DFT results

Crystal	Symmetry	System	Functional	Result	expt.
SnGe$_2$I$_6$	No. 148	carriers: holes	HSE06	smallest eigenvalue of the HSE06 hole effective mass tensor 1.15 m0; HSE06 hole effective mass along the heaviest direction 1.31 m0; valence-band DOS effective mass m$_d$* from HSE06 3.90 m0; assured HSE06 hole DOS effective mass 3.90 m0; valence band complexity factor N$_v$*K* from HSE06 5.9; assured valence-band Fermi surface complexity factor N$_v$*K* from HSE06 5.9	-
HfZrS$_6$	No. 6	-	MPB, on r2SCAN+rVV10 with the gap of HSE06	short-wavelength limit of anomalous group-velocity dispersion in a waveguide 723 nm	-
ZrN	No. 194	-	phonons alone in r2SCAN, at 300 K	electron λ$_{mfp}$ (300 K, r2SCAN) 17.5 nm	-
AlSb (111)	No. 8	-	r2SCAN+rVV10	surface energy 0.59 J/m^2	-
GeSiC$_2$	No. 115	-	r2SCAN	bulk modulus B 209 GPa	-
BiCd2SbI4	P2/m	temperature: 600, bands: hse06, carriers: electrons, doping: 19	strained cells' stresses (r2SCAN+rVV10)	P-wave modulus M as provided to AMSET 32 GPa	-
PtHfS4	P2/m	(001) surface	r2SCAN+rVV10	surface energy 0.14 J/m^2	-
HfTaAs$_2$ (10$\bar{1}$2)	No. 187	-	r2SCAN+rVV10	surface energy 1.87 J/m^2	-
PbSnTe$_2$	No. 166	-	r2SCAN+rVV10	cell volume per atom 33.0 Å³/atom	-
SrHfO3	Pnma	-	r2SCAN	density ρ 7.64 g/cm³; ΔE vs. competing phases -49 meV/atom; cohesive energy of the solid 6.99 eV atom⁻¹	density = 7.6 g/cm³ (orthorhombic perovskite)
NaFeS$_2$	No. 15	-	r2SCAN	formation enthalpy -0.91 eV atom⁻¹	-
Sc$_3$B$_4$O	No. 194	-	r2SCAN	density ρ 3.93 g/cm³; ΔE vs. competing phases 1 meV/atom; cohesive energy of the solid 6.47 eV atom⁻¹; DOS(E$_F$) 0.25 per eV per atom	-